Simulation summary

When HoAlO$_3$ perovskite (temp. 300 K) is calculated with DFT (r2SCAN), the phononic part of the thermal conductivity is 11 W/(m·K), the isotopically pure lattice thermal conductivity is 11 W/(m·K), the phonon thermal conductivity κ$_{ph}$ in grains of size 100 nm is 6.3 W/(m·K), the lattice thermal diffusivity is 3.8 mm²/s, the volumetric heat capacity at constant volume is 2.98 MJ/(m³ K) and the heat-capacity-weighted mean anharmonic linewidth relative to frequency (%) is 1.5.

We ran r²SCAN+U on CaFeTi(PO$_4$)$_3$ [R3c] and found that its mean phonon frequency ⟨ω⟩ for Ca atoms is 194 cm-1, its mean phonon frequency ⟨ω⟩ for Fe atoms is 261 cm-1, its mean phonon frequency ⟨ω⟩ for Ti atoms is 328 cm-1, its mean phonon frequency ⟨ω⟩ for P atoms is 646 cm-1 and its mean phonon frequency ⟨ω⟩ for O atoms is 502 cm-1.